Computed values

crystal; symmetry; method; bulk modulus [GPa]
SrSnSSe; No. 25; DFT (LDA); 48
Ti6Si2C; No. 123; DFT-PBEsol; 153
ScCuSnS3; No. 40; PET-OMat-S (machine-learned potential); 42
LaNiCuSi; No. 187; DFT-PBEsol; 103
LaFe2C2; No. 139; MACE-MPA-0 (machine-learned potential); 145
Pb4SeS2Te; Cmmm; MACE-MPA-0 (machine-learned potential); 44
RbKAs2F8; No. 5; SevenNet-l3i5 (machine-learned potential); 11
Ni3AuSn2; P6/mmm; SevenNet-l3i5 (machine-learned potential); 120